Calculated properties

Q: What does GW (G₀W₀@PBEsol) give for Rb$_2$CaMgSb$_2$ (P$\bar{4}$m2, #115) (+1% uniaxial strain along [001], other dimensions held)?
A: The calculated minimum direct band gap is 1.825 eV.

Q: What does HSE06+D3 give for SiSSe (P2$_1$/c, #14)?
A: The calculated minimum direct band gap is 3.937 eV and the median of the optical transition energies is 7.774 eV.

Task: estimate the DD-RSH-CAM result for C$_2$H$_6$Hg$_2$O$_6$S$_2$ (C2/c, #15) (at 6 GPa).
Answer: calculated minimum direct band gap 5.598 eV

Task: estimate the DD-r2SCANH+SOC result for C$_4$H$_7$I$_2$NO$_2$ (Cc, #9).
Answer: calculated minimum direct band gap 4.729 eV